Task: estimate the one-shot HSE06 on r2SCAN+rVV10 orbitals and geometries result for a free-standing (101) film of 3 cation layers cut from tetragonal (P42/nmc) ZrO2 (indexed on a 3.6 × 3.6 × 5.2 Å cell, with 4 H2O taken up on each face per 45 Å² cell) (remark: the same calculation in r2SCAN+rVV10 missed its lab check).
Answer: surface energy σ (mean of both faces, relative to the crystal and free H2O at 0 K) -0.18 J m⁻² and mean H2O uptake energy per molecule, relative to the adsorbate-free film (negative if downhill) -0.947 eV

Q: What does LDA on r2SCAN+rVV10 geometries give for an isolated slab of 5 cation layers cleaved from bulk α-Al2O3 (corundum, R-3c) along the (11-20) plane (indexing cell: 4.8 × 4.8 × 13.0 Å, adsorbates: none) (remark: not checked against measurements)?
A: The surface energy σ (mean of both faces) is 2.40 J m⁻², the energy relative to the bulk α (corundum, R-3c) phase is 533.4 meV per cation and the size of the vacuum-level shift from one face to the other is 0.00 eV.

Task: estimate the one-shot HSE06 on r2SCAN+rVV10 orbitals and geometries result for a freestanding (11-20)-oriented film of wurtzite AlN (P63mc, 10 cation layers thick) (unpassivated) (remark: not checked against measurements).
Answer: surface energy σ (mean of both faces) 2.45 J m⁻² and energy above the bulk wurtzite phase (P63mc) 408.7 meV per cation

Task: estimate the RPBE on rescaled PBEsol geometries result for the (01-14) surface plane of cobalt (Co) [P63/mmc] (unreconstructed (0001) vicinal) (remark: not checked against measurements).
Answer: surface energy σ 2.20 J m⁻²
In experiments on Co (Fm-3m), the mean surface energy is 1.95 J/m² (solid-vapour, near melting point).

Task: estimate the HSE06 on r2SCAN+rVV10 geometries result for a free-standing (100) film of 6 cation layers cut from monoclinic (P21/c) Hf0.5Zr0.5O2 (Hf and Zr in alternate planes, with 2 × (O replaced by 2 F) on each face per 27 Å² cell) (remark: not checked against measurements).
Answer: surface energy σ (mean of both faces, relative to the crystal and free HF and H2O at 0 K) -0.84 J m⁻², formation energy relative to bulk monoclinic P21/c and gas-phase HF and H2O at 0 K -239.6 meV per cation, E(products) − E(reactants) per O replaced by 2 F when the clean slab reacts with HF and liberates H2O -2.187 eV, size of the vacuum-level shift from one face to the other 0.00 eV and change in ionization potential relative to the bare film (from the bulk VBM, averaged over both surfaces) -0.21 eV

Q: What does one-shot HSE06 on r2SCAN+rVV10 orbitals and geometries give for a slab model of the orthorhombic Pca21 HfO2 (010) surface (free-standing, 6 cation layers) (polarization along c, H2O adsorbed on both sides, 4 per side per 26 Å² surface cell) (remark: the same calculation in r2SCAN+rVV10 missed its lab check)?
A: The surface energy σ (mean of both faces, relative to the crystal and free H2O at 0 K) is -0.66 J m⁻² and the mean H2O uptake energy per molecule, relative to the adsorbate-free film (negative if downhill) is -1.067 eV.

Q: What does HSE06 on r2SCAN+rVV10 geometries give for a free-standing rock-salt (Fm-3m) MgO(210) slab with 11 cation layers (unpassivated) (remark: not checked against measurements)?
A: The surface energy σ (mean of both faces) is 1.74 J m⁻², the energy relative to the bulk rock salt (Fm-3m) phase is 386.0 meV per cation and the size of the vacuum-level shift from one face to the other is 0.00 eV.

Task: estimate the RPBE//rev-vdW-DF2 result for the (210) surface plane of cobalt monosilicide (CoSi) [P213] (outer planes as cut: CoSi/Co/Si/CoSi at depths of 0.0/0.2/0.3/0.4 Å) (remark: not checked against measurements).
Answer: surface energy σ 1.82 J m⁻²

Q: What does RPBE on rescaled PBEsol geometries give for the (3 2 -1) surface of WSi2 (C11b structure, unreconstructed, vicinal to (110), third lowest-energy edge termination in PBEsol at midway chemical potentials, whose least coordinated atom is W with 5 neighbours, with 1 fewer Si atom per period than the crystal and its terraces would have) (remark: not checked against measurements)?
A: The surface energy σ (chemical potentials midway between the pure elements' limits) is 2.64 J m⁻².

Task: estimate the PBEsol on r2SCAN+rVV10 geometries result for a substrate-free film of 4 cation layers cut parallel to (110) from crystalline TiO2 of the α-PbO2 structure type (Pbcn) (indexing cell: 4.5 × 5.5 × 4.9 Å, adsorbates: none) (remark: not checked against measurements).
Answer: surface energy σ (mean of both faces) 1.02 J m⁻² and size of the vacuum-level shift from one face to the other 0.00 eV

Task: estimate the optB88-vdW//rev-vdW-DF2 result for the (102) surface of Ni2Si [Pnma] (outer planes as cut: Si/Si/Si/Ni at depths of 0.0/0.1/0.2/0.4 Å, axes: 5.0 × 3.7 × 7.0 Å) (remark: not checked against measurements).
Answer: surface energy σ (at mid-range chemical potentials) 2.05 J m⁻²

Q: What does optB88-vdW//rev-vdW-DF2 give for the (201) surface of IrSi [Pnma] (outer planes as cut: IrSi/IrSi/Ir/Si at depths of 0.0/1.0/1.2/1.6 Å, axes: 5.6 × 3.3 × 6.3 Å) (remark: not checked against measurements)?
A: The surface energy σ is 2.33 J m⁻².